At the HSE06-D3(BJ)//r²SCAN+rVV10 with a ωB97M-V cluster correction level, the reaction SiH3CH3(g) → SiH2CH3* + H* (dissociative adsorption; SiH2CH3 goes to the Ge atom and H to the Si atom) at two bonded surface atoms (bare Si and bare Ge) on otherwise H-terminated Si(110) (1.25 nm² surface cell) (remark: not checked against measurements) shows an E$_{ads}$ before reaction (negative = bound) of -0.58 eV and a reaction energy from separated reactants to product of -2.19 eV.
At the HSE06-D3(BJ)//r²SCAN+rVV10 with a ωB97M-V cluster correction level, the etch step (*O)3SiCl + H2O(g) → (*O)2SiCl(OH) + *OH (H2O breaking the Si-O back bond) on SiO$_2$(101) surface in the α-cristobalite phase with a silanol number of 4.9 OH/nm² (single silanols) (1.63 nm² surface cell) (remark: not checked against measurements) shows an adsorption energy E$_{ads}$ before reaction (negative = exothermic) of -0.62 eV and a product energy relative to the separated reactants of 0.00 eV.